We ran r2SCAN on a (10-11)-oriented surface of cadmium cobalt fluoride (CdCo2F6) (space group P-31m, #162) (13.2 Å thick film) and found that its EA is 4.14 eV.